Calculated properties

Within r2SCAN+SOC, holes in CsCu2Sc3Te6 (space group C2/m) (remark: The undoped crystal's own electrons and holes change the coefficient by 10 μV/K or more up to 10¹⁹ per cm³ at 300 K, up to 10¹⁹ at 600 K and up to 10²⁰ at 900 K, and the second set's often at heavier doping and lower temperature too. Those values hang on the gap, and on giving electrons and holes the same relaxation time. r2SCAN usually makes a gap too narrow. HSE06 gives these bands a gap of 0.47 eV) is found to have a Seebeck coefficient at 900 K (doping 1e+18 per cm³) of 14 μV/K, a Seebeck coefficient at 900 K (doping 1e+19 per cm³) of 29 μV/K and a Seebeck coefficient at 900 K (doping 1e+20 per cm³) of 101 μV/K.
antifluorite lithium sulfide (space group Fm-3m) was studied in r2SCAN, where its mean on site force constant (Li) equals 51 N/m and its mean on site force constant (S) equals 98 N/m.
Ca5Si2N6 (space group C2/c) (at 600 K) was studied in r2SCAN, where its frequency below which heat is carried in 100 nm grains (50%) equals 150 cm-1 and its frequency below which heat is carried in 100 nm grains (90%) equals 758 cm-1.
Within r2SCAN+rVV10, SrLaAsTe (space group R3m) (at 300 K) is found to have a lattice thermal conductivity of 6.7 W/(m K), an isotopically pure lattice thermal conductivity of 6.8 W/(m K), a lattice thermal conductivity in 100 nm grains of 4.7 W/(m K), a lattice thermal diffusivity of 5.5 mm²/s, an isochoric heat capacity of 1.22 MJ/(m³ K) and a heat capacity weighted anharmonic linewidth percent of frequency of 0.63.
V2Si4O11 (space group P-1) (at 300 K) was studied in r2SCAN+U, where its cubic forces at classical thermal displacements percent of harmonic equals 14, its four phonon percent of heat carrying phonons scattering equals 11 and its tunnelling percent of conductivity equals 18.
Fe6Si2B (space group P-62m) was studied in r2SCAN, where its rms displacement at 298 K (Fe, c) equals 0.062 Å, its rms displacement at 298 K (Fe, perpendicular to c) equals 0.070 Å, its rms displacement at 298 K (Si, c) equals 0.079 Å, its rms displacement at 298 K (Si, perpendicular to c) equals 0.063 Å, its rms displacement at 298 K (B, c) equals 0.068 Å and its rms displacement at 298 K (B, perpendicular to c) equals 0.084 Å.
Within r2SCAN+U, Sr3Fe2O5Cl2 (space group I4/mmm) is found to have a mean phonon frequency (Sr) of 129 cm-1, a mean phonon frequency (Fe) of 264 cm-1, a mean phonon frequency (O) of 375 cm-1 and a mean phonon frequency (Cl) of 162 cm-1.
Within r2SCAN+U, Ca4MnF10 (space group R-3m) is found to have a highest phonon frequency of 469 cm-1, a highest longitudinal phonon frequency at gamma of 468 cm-1, a mean phonon frequency of 255 cm-1, a Debye temperature of the mean phonon frequency of 489 K, a widest phonon gap of 0 cm-1 and a zero point energy of 47.4 meV/atom.
Pd2OCl2 (palladium(II) oxychloride) (space group I41/amd) was studied in r2SCAN, where its mean longitudinal polar phonon equals 31 meV.
Within r2SCAN, ZnCO3 (zinc carbonate) (space group Pnma) is found to have a rms displacement at 298 K (O, a) of 0.101 Å, a rms displacement at 298 K (O, b) of 0.086 Å and a rms displacement at 298 K (O, c) of 0.090 Å.
Cs3(B12H12)Br (space group R-3m) was studied in r2SCAN, where its rms displacement at 298 K (Br, c) equals 0.172 Å and its rms displacement at 298 K (Br, perpendicular to c) equals 0.158 Å.
Holes in parkerite-type Pd3Bi2Se2 was studied in r2SCAN+SOC (remark: The undoped crystal's own electrons and holes change the coefficient by 10 μV/K or more up to 10²¹ per cm³ at 300 K, up to 10²¹ at 600 K and up to 10²¹ at 900 K, and the second set's often at heavier doping and lower temperature too. Those values, of which some even have their sign reversed, hang on the overlap, and on giving electrons and holes the same relaxation time. r2SCAN can close a real gap. HSE06 gives these bands no gap), where its Seebeck coefficient at 900 K (doping 1e+18 per cm³) equals -13 μV/K, its Seebeck coefficient at 900 K (doping 1e+19 per cm³) equals -13 μV/K, its Seebeck coefficient at 900 K (doping 1e+20 per cm³) equals -14 μV/K and its Seebeck coefficient at 900 K (doping 1e+21 per cm³) equals -19 μV/K.